Calculated properties

cubic Ag2Cl4Mg (No. 227) by r2SCAN+rVV10 → shear modulus 7 GPa, Young's modulus 21 GPa
trigonal AlAs3Ga2Ge3O18 (No. 150) by r2SCAN+rVV10 → shear modulus 154 GPa, Young's modulus 385 GPa
triclinic AlLi3O4Sr (No. 2) by r2SCAN+rVV10 → shear modulus 58 GPa, Young's modulus 144 GPa
tetragonal As2Ba2F2MgZn (No. 115) by DFT-r2SCAN → shear modulus 31 GPa, Young's modulus 78 GPa
rhombohedral Ag5Cu3Pt8 (No. 166) by r2SCAN+rVV10 → shear modulus 69 GPa, Young's modulus 187 GPa
cubic Co27Mn26Y (No. 221) by DFT-r2SCAN → shear modulus 107 GPa, Young's modulus 271 GPa
Co4Cr5O19 (P-1) by r2SCAN+U+rVV10 → shear modulus 5 GPa, Young's modulus 12 GPa
Ni2Pt3 (P-1) by DFT-r2SCAN → shear modulus 81 GPa, Young's modulus 217 GPa
cubic BrMoSe (No. 216) by r2SCAN+rVV10 → shear modulus 40 GPa, Young's modulus 99 GPa
Cu8Ni4Fe3AlS16 (P-4) by DFT-r2SCAN → shear modulus 29 GPa, Young's modulus 79 GPa
orthorhombic As15Ba7GeKNi9Ru3Zn4 (No. 25) by DFT-r2SCAN → shear modulus 29 GPa, Young's modulus 74 GPa
orthorhombic AsSeTa4 (No. 51) by r2SCAN+rVV10 → shear modulus 75 GPa, Young's modulus 179 GPa
hexagonal InNb3O6 (No. 189) by DFT-r2SCAN → shear modulus 37 GPa, Young's modulus 97 GPa
triclinic Ba12MoP11Sn4 (No. 1) by r2SCAN+rVV10 → shear modulus 21 GPa, Young's modulus 54 GPa
tetragonal AsCu3Te4 (No. 121) by r2SCAN+rVV10 → shear modulus 22 GPa, Young's modulus 59 GPa
cubic MnNb3O4 (No. 223) by DFT-r2SCAN → shear modulus 107 GPa, Young's modulus 275 GPa
triclinic Cl6Mg4S5 (No. 2) by DFT-r2SCAN → shear modulus 7 GPa, Young's modulus 17 GPa
Ac2Ti2O7 (Fd-3m) by r2SCAN+U → shear modulus 85 GPa, Young's modulus 219 GPa
monoclinic As7BNi8TiZr7 (No. 6) by DFT-PBEsol → shear modulus 83 GPa, Young's modulus 216 GPa
orthorhombic LiO6Rh3 (No. 58) by DFT-r2SCAN → shear modulus 107 GPa, Young's modulus 277 GPa
orthorhombic Sc3Si4W2 (No. 62) by DFT-r2SCAN → shear modulus 102 GPa, Young's modulus 251 GPa
monoclinic B2HoNi2 (No. 15) by DFT-r2SCAN → shear modulus 74 GPa, Young's modulus 195 GPa
tetragonal Cs2Ge16Li4P24Si8Sr (No. 83) by r2SCAN+rVV10 → shear modulus 22 GPa, Young's modulus 55 GPa
cubic O7Po2Y2 (No. 227) by DFT-r2SCAN → shear modulus 71 GPa, Young's modulus 183 GPa
MnP-type PtSi by r2SCAN+rVV10 → shear modulus 79 GPa, Young's modulus 210 GPa
triclinic GdIn31O48 (No. 1) by DFT-r2SCAN → shear modulus 61 GPa, Young's modulus 161 GPa
tetragonal C2HfNb (No. 129) by DFT-PBEsol → shear modulus 207 GPa, Young's modulus 498 GPa
BiSbO2S (P21/c) by r2SCAN+D4 → shear modulus 21 GPa, Young's modulus 52 GPa
triclinic Ge4Se14Y5 (No. 1) by r2SCAN+rVV10 → shear modulus 23 GPa, Young's modulus 60 GPa
BiInSn6Te8 (Pm) by DFT-r2SCAN → shear modulus 19 GPa, Young's modulus 46 GPa
rhombohedral CoRe3 (No. 166) by DFT-r2SCAN → shear modulus 167 GPa, Young's modulus 433 GPa
tetragonal Ga2GeMgN4 (No. 121) by DFT-r2SCAN → shear modulus 101 GPa, Young's modulus 254 GPa